First-principles data

Compound & Symmetry & System & Theory & Remark & Result \\
\hline
tetragonal AlWRu & I4mm & at 16 gigapascals & PBE+rVV10L & - & electronic density of states near the Fermi level (within about 0.2 eV) 0.427 states/eV per atom; average Fermi velocity 5.070 10⁵ m/s \\
Ga$_{5}$SbSe$_{9}$ & - & sheet & PBEsol & - & ⟨d$_{NN}$⟩ 2.477 Å; geometric thickness (center to center of the outermost atoms) 7.495 Å; cell parameter a 3.746 Å; cell length b 19.27 Å; average nearest-neighbor distance at the 6-coordinate Ga site 2.712 Å \\
SnS$_{2}$ & - & sheet & LAK & - & VBM depth below vacuum 7.4 eV \\
rhombohedral Mo$_{6}$Co$_{7}$ & R$\bar{3}$m & +0.8% (0001) biaxial strain & WC & - & electronic density of states near the Fermi level (within about 0.4 eV) 1.173 states/eV per atom; spin polarization P close to the Fermi level -5.67 %; largest local magnetic moment (spin contribution) 1.043 Bohr magnetons \\
monoclinic Hf$_{2}$ZrTiSi$_{4}$ & Pm & -0.75% (100) biaxial strain & PBEsol & - & first-shell Hf bond distance (max.) 2.901 Å; relative change in the (100) interplanar spacing 0.399 % \\
LiNiSbO4 & Imma & - & PBE+U & - & cell parameter a 6.036 Å; cell length b 6.200 Å; unit cell dimension c 8.631 Å \\
trigonal RhNi$_{2}$ & P$\bar{3}$m1 & - & PET-OMat-S (machine-learned potential) & - & frequency of the lowest Γ-point optical mode (negative values denote imaginary frequencies) 113.7 1/cm \\
orthorhombic NiCdSn$_{8}$ & C222 & - & PBEsol & - & ΔE$_{f}$ -0.1 eV atom⁻¹ \\
monoclinic BiSbTe$_{3}$ & P2$_{1}$/m & - & LDA & doubtful: it includes the strain energy of another functional's geometry & energy relative to the P2/m ordering -0.514 meV atom⁻¹ \\
trigonal Pd$_{3}$AuSn$_{2}$ & P$\bar{3}$m1 & -2% axial strain in the [1$\bar{1}$00] direction & PW91 & - & atomic volume 18 Å³/atom \\
WN & P63mc & on the lattice of NbN & PBE & - & electronic density of states near the Fermi level (within about 0.2 eV) 0.815 states/eV per atom; average Fermi velocity 3.593 10⁵ m/s \\
WMoSe4 & - & sheet, +2.25% uniaxial strain in its plane, at right angles to a shortest lattice vector & PBE & - & cell parameter a 3.305 Å; cell length b 5.879 Å; ⟨d$_{NN}$⟩ 2.545 Å; geometric thickness (center to center of the outermost atoms) 3.328 Å; minimum first-shell coordination distance d$_{min}$ of W 2.546 Å; first-shell W bond distance (max.) 2.557 Å \\